Computed values

crystal & space group & theory & ν$_{d}$ & spread in the absorption edge across light polarizations [eV] & high-frequency dielectric constant ε$_{∞}$ in the independent-particle approximation & theoretical maximum solar cell efficiency for a film 500 nm thick [%] & abs. coeff. (589 nm) [per μm] \\
\hline
Pb$_{4}$Lu$_{2}$O$_{7}$ & P2$_{1}$ & r²SCAN with independent particles and HSE06's gap & 12.6 & 0.27 & 4.94 & 3.2 & 0.00 \\
Ba$_{2}$ZrSbO$_{6}$ & R3 & r²SCAN with independent particles and HSE06's gap & 15.5 & 0.00 & 4.55 & 2.2 & 0.00 \\
LuBi3O6 & Ia-3 & r²SCAN with independent particles and HSE06's gap & 15.5 & 0.00 & 5.59 & 0.9 & 0.00 \\
LiLaInNbN$_{4}$ & I$\bar{4}$ & r²SCAN with independent particles and HSE06's gap & 14.5 & 0.12 & 6.57 & 0.8 & 0.00 \\